DFT results

Task: estimate the optB88-vdW//rev-vdW-DF2 result for atomic O adsorbed on Ir(211) precovered with 5.5 O per nm² (1.09 nm² cell) (remark: the same calculation in rev-vdW-DF2 missed its lab check on clean surfaces).
Answer: formation energy w.r.t. H₂O(g) + H₂(g) 0.90 eV and change in E_ads with respect to the pristine surface (positive = less strongly bound) 1.15 eV

Task: estimate the RPBE//rev-vdW-DF2 result for F-precovered Mo(321) (10.8 F per nm²) with adsorbed OH (surface cell area 1.11 nm²) (remark: the same calculation in rev-vdW-DF2 missed its lab check on clean surfaces).
Answer: formation energy w.r.t. H₂O(g) + H₂(g) -0.33 eV and change in E_ads with respect to the pristine surface (positive = less strongly bound) 1.12 eV